First-principles data

Calculations on Pd₂AlGe (P2₁/m) with r2SCAN yield a calculated VBM–CBM gap of 0.00 eV.

Calculations on the (10-10) surface of breithauptite (NiSb) (P63/mmc) (no spin) with PBEsol yield a specific surface energy of 1.01 J m⁻².

Calculations on TaRh (Pmma) with r2SCAN yield a spin polarization of the current (negative for minority spin) of 0.00 %, a lowest plasma frequency ωp along any direction of 5.01 eV, a free-carrier plasma frequency along the direction where it is highest of 6.71 eV, an electron mean free path–resistivity product λρ_0 of 8.0 10⁻¹⁶ Ω m², a product of bulk resistivity and mean free path along the most favourable axis of 6.5 10⁻¹⁶ Ω m² and a resistivity–mean free path product along the least favorable axis of 10.7 10⁻¹⁶ Ω m².

Calculations on cubic silver(I) phosphate with r2SCANh yield a formation energy per atom of -1.25 eV/atom. In experiments on it, the formation enthalpy is -1005 kJ/mol (298 K).

With r2SCAN+rVV10, we obtain for BeGeP₂ (I4̄2d) a ρ of 3.43 g/cc, a signed distance to the hull of all other phases (positive above) of -40 meV per atom and an E_coh of 4.11 eV/atom.

Calculations on Ba₄PbZn₂Ge₃O₁₄ (P2₁) with r2SCAN yield a K0 of 76 GPa.

Calculations on the (21-30) surface of BaPd (P63/mmc) with PBEsol yield a specific surface energy of 0.64 J m⁻².

With r2SCAN, we obtain for Ba₂Ta₇O₉S (P4mm) an average volume per atom of 14.6 A^3/atom.

With r2SCAN, we obtain for antiperovskite La₃SnC an elastic shear modulus of 44 GPa and an E-modulus of 107 GPa.

Calculations on Ca₂PbZrO₆ (P2₁/c) with HSE06 yield a calculated VBM–CBM gap of 3.82 eV.

With r2SCAN+rVV10, we obtain for the (001) face of LiPaO₃ (I4₁/amd) an ionization potential of 4.95 eV.

Calculations on the (001) face of BaGa₄O₇ (C2/c) with r2SCAN yield a specific surface energy of 1.04 J m⁻².